Calculated properties

Q: What does r²SCAN, with independent particles give for rocksalt LaO?
A: The film k at 248 nm is 0.23 and the film RI at 248 nm is 1.54.

Task: estimate the r²SCAN with the gap of HSE06, with independent particles result for Ca₄MgSr₅Te₁₀ (space group P2/m, monoclinic).
Answer: film k at 248 nm 1.48 and film RI at 248 nm 2.86

Task: estimate the r²SCAN, with independent particles result for KBa2PbTi2Nb2O12 (space group P-4m2).
Answer: film k at 248 nm 1.41 and film RI at 248 nm 2.72

Q: What does r²SCAN with the gap of HSE06, with independent particles give for Bi₆Br₄O₆Te (space group I4/mmm, tetragonal)?
A: The film k at 248 nm is 1.61 and the film RI at 248 nm is 2.83.

Task: estimate the r²SCAN with the gap of HSE06, with independent particles result for BiCl₃ (space group R-3c, rhombohedral).
Answer: film k at 248 nm 1.05 and film RI at 248 nm 2.71

Q: What does r²SCAN with the gap of HSE06, with independent particles give for Hg₂Te₃Zn (space group Imm2, orthorhombic)?
A: The film k at 248 nm is 1.75 and the film RI at 248 nm is 2.54.

Q: What does r²SCAN+rVV10 with the gap of HSE06, with independent particles give for Li₂MgSnTe₄ (space group I-4, tetragonal)?
A: The film k at 248 nm is 1.64 and the film RI at 248 nm is 2.91.

Task: estimate the r²SCAN, with independent particles result for HHf₂Re (space group Immm, orthorhombic).
Answer: film k at 248 nm 2.65 and film RI at 248 nm 1.99

Task: estimate the r²SCAN+D4, with independent particles result for AsBr₂Hf₄N₄ (space group R3m, rhombohedral).
Answer: film k at 248 nm 1.43 and film RI at 248 nm 2.82

Task: estimate the r²SCAN, with independent particles result for InNbO3 (space group Fd-3m).
Answer: film k at 248 nm 2.09 and film RI at 248 nm 2.03

Q: What does r²SCAN+U with the gap of HSE06, with independent particles give for β′-MoO₃ (space group P2₁/c, monoclinic)?
A: The film k at 248 nm is 1.50 and the film RI at 248 nm is 3.03.

Task: estimate the r²SCAN+D4, with independent particles result for CTa₂ (space group R-3m, rhombohedral).
Answer: film k at 248 nm 2.30 and film RI at 248 nm 2.80

Q: What does r²SCAN+D4 with the gap of HSE06, with independent particles give for Ag₂Li₄Te₃ (space group P-3m1, trigonal)?
A: The film k at 248 nm is 1.61 and the film RI at 248 nm is 3.38.

Task: estimate the r²SCAN with the gap of HSE06, with independent particles result for MgN₂Zr (space group R-3m, rhombohedral).
Answer: film k at 248 nm 1.31 and film RI at 248 nm 2.11

Q: What does r²SCAN, with independent particles give for H₄LaNi (space group Cmcm, orthorhombic)?
A: The film k at 248 nm is 0.99 and the film RI at 248 nm is 2.23.

Q: What does r²SCAN+rVV10 with the gap of HSE06, with independent particles give for wurtzite MgTe (space group P63mc)?
A: The film k at 248 nm is 1.78 and the film RI at 248 nm is 3.71.

Task: estimate the r²SCAN+D4, with independent particles result for anti-CdCl2-type CY₂.
Answer: film k at 248 nm 1.30 and film RI at 248 nm 1.86

Q: What does r²SCAN, with independent particles give for La6Ni6P16S (space group I-43m)?
A: The film k at 248 nm is 2.23 and the film RI at 248 nm is 2.56.

Q: What does r²SCAN, with independent particles give for NbO₂Ti (space group R-3m, rhombohedral)?
A: The film k at 248 nm is 1.41 and the film RI at 248 nm is 2.16.

Task: estimate the r²SCAN with the gap of HSE06, with independent particles result for Sn6SiO8 (space group P63mc).
Answer: film k at 248 nm 1.23 and film RI at 248 nm 2.51

Task: estimate the r²SCAN, with independent particles result for C₆HfN₃Sc₆Ta₂ (space group P-3m1, trigonal).
Answer: film k at 248 nm 1.55 and film RI at 248 nm 2.60

Task: estimate the r²SCAN with the gap of HSE06, with independent particles result for AuPSi (space group R3m, rhombohedral).
Answer: film k at 248 nm 2.53 and film RI at 248 nm 3.07

Task: estimate the r²SCAN+U with the gap of HSE06, with independent particles result for CaCuO₂ (space group Cmmm, orthorhombic).
Answer: film k at 248 nm 0.68 and film RI at 248 nm 2.24

Q: What does r²SCAN, with independent particles give for Ba₂O₄Y (space group I4/mmm, tetragonal)?
A: The film k at 248 nm is 0.02 and the film RI at 248 nm is 2.20.

Task: estimate the r²SCAN+D4, with independent particles result for H₆HfSc₂ (space group P-3m1, trigonal).
Answer: film k at 248 nm 1.51 and film RI at 248 nm 1.68

Q: What does r²SCAN+rVV10, with independent particles give for AgCuSnTe₃ (space group P2₁/m, monoclinic)?
A: The film k at 248 nm is 2.01 and the film RI at 248 nm is 1.44.

Q: What does r²SCAN+rVV10, with independent particles give for Sb₂Se (space group P-3m1, trigonal)?
A: The film k at 248 nm is 2.54 and the film RI at 248 nm is 1.02.

Task: estimate the r²SCAN with the gap of HSE06, with independent particles result for InNbO₆Ti (space group P4₂nm, tetragonal).
Answer: film k at 248 nm 0.90 and film RI at 248 nm 3.08

Q: What does r²SCAN with the gap of HSE06, with independent particles give for Ba₃NSb (space group P6₃/mmc, hexagonal)?
A: The film k at 248 nm is 1.94 and the film RI at 248 nm is 1.79.

Q: What does r²SCAN with the gap of HSE06, with independent particles give for Bi₄O₁₁PbTa₂Te (space group P2/c, monoclinic)?
A: The film k at 248 nm is 1.55 and the film RI at 248 nm is 2.83.

Task: estimate the r²SCAN with the gap of HSE06, with independent particles result for SrPbTi2O6 (space group Fm-3m).
Answer: film k at 248 nm 1.04 and film RI at 248 nm 3.31

Q: What does r²SCAN, with independent particles give for Ir3B (space group R-3c)?
A: The film k at 248 nm is 2.20 and the film RI at 248 nm is 2.33.